{"formula": "RuWCN", "sg": "P63mc", "xc": "WC", "density of electronic states g(E) within roughly 0.2 eV on either side of the Fermi level [states/eV per atom]": 0.626}